Simulation summary

According to r²SCAN, wurtzite BeS (space group P6_3mc) has a compression modulus of 97 GPa. Experiment gives BeS (F-43m) a bulk modulus of 105 GPa.
At the GGA-PBEsol level, AlNO4 (space group I-4) shows a compression modulus of 51 GPa.